5-layer stack of WS2 in AbA CaC AcA CaC AcA stacking, sites lettered from the bottom, anions in capitals by rev-vdW-DF2 (remark: not checked against measurements) => VBM energy with the top-side vacuum level set to zero -5.366 eV, conduction-band minimum (CBM) measured from the upper-surface vacuum level -4.307 eV
a 3-layer stack of WSe2 in AbA BaB AbA stacking, sites lettered from the bottom, anions in capitals by rev-vdW-DF2 (remark: not checked against measurements) => VBM energy with the top-side vacuum level set to zero -5.142 eV, conduction-band minimum (CBM) measured from the upper-surface vacuum level -4.001 eV
an SnS-type monolayer of SnSe, at -2% biaxial strain, relaxed from a polar start by HSE06 on r2SCAN+rVV10 geometries (remark: not checked against measurements) => valence band maximum relative to the vacuum above (at 0.78 of the way from Γ to X) -4.560 eV, CBM energy at 0.80 of the distance from Γ to Y, referenced to the top-surface vacuum level -3.122 eV
4-layer stack of BN in Ab Bc Ab Ba stacking, sites lettered from the bottom, anions in capitals by rev-vdW-DF2 (remark: not checked against measurements) => VBM energy with the top-side vacuum level set to zero -6.040 eV, conduction-band minimum (CBM) measured from the upper-surface vacuum level -1.739 eV